{"formula": "NbRu3", "sg": "P6_3/mmc", "xc": "DFT (PBEsol)", "lowest zone-center optical phonon frequency (negative if imaginary) [cm^-1]": -44.02}
{"formula": "HgTe", "sg": "F-43m", "case": "+3% uniaxial strain along [111], other dimensions held", "xc": "r2SCAN meta-GGA", "average nearest-neighbor distance [Å]": 2.874, "d_min(Hg–first shell) [Å]": 2.874, "maximum first-shell bond length around mercury [Å]": 2.891}
{"formula": "Cr5Ti", "sg": "C2/m", "xc": "HISS", "computed Eg [eV]": 0.00}
{"formula": "AlMnOs", "sg": "P4/nmm", "case": "-1% [100] uniaxial strain", "xc": "PET-OMat-S (machine-learned potential)", "energy difference ΔE with respect to the unstrained lattice [meV atom⁻¹]": 1.151, "tension-positive uniaxial stress [GPa]": -2.917}